α-cristobalite SiO2(101) with 4.9 single silanols per nm², band of the C-C stretch of CH2 bonded to two C (mixed with the bend of CH bonded to two C and Ir; the 4th highest in wavenumber of 4 such; one mode per cell) at the reacting site after the step O-H* + Ir(EtCp)(cod) → O-Ir(cod)* + EtCpH (cod = 1,5-cyclooctadiene), 1.6 nm² cell / r²SCAN+rVV10 (remark: such values missed their lab check in r2SCAN+rVV10; the product may have lower forms) / harmonic frequency ω: 794 cm⁻¹
perovskite-phase BaZrO3 with 2 aluminum substituted for zirconium and 1 oxygen vacancy for every 8 formula units, most favourable arrangement found, vanishing stress tensor, Amm2 / r²SCAN+rVV10 (remark: not checked against measurements; its symmetry isn't settled) / computed electronic band gap: 3.5 eV